First-principles data

| crystal | case | theory | remark | log10 of the uptake rate ratio, TiN(100) versus Si₃N₄, 150 °C | log10 of the uptake rate ratio, TiN(100) versus Si₃N₄, 250 °C |
|---|---|---|---|---|---|
| clean TiN(100) vs. amorphous Si₃N₄ (4.3 NH₂/nm², 4.3 NH/nm²) | initial uptake of RuO4 after the inhibitor ethanol (100 Pa; a layer with a one-molecule gap in each cell wherever it stays), precursor at 10 Pa | transition-state theory on rev-vdW-DF2//r2SCAN+rVV10 (no better than guessing on published processes) | this method missed its lab check on sticking probabilities; first steps on ideal surfaces, not a film's selectivity; one patch of a glass that a learned potential made; the slab has a lower form; this approach missed its lab check on selectivity; uptake on Si3N4 is rough; uptake on TiN(100) is rough | 9.5 | 9.0 |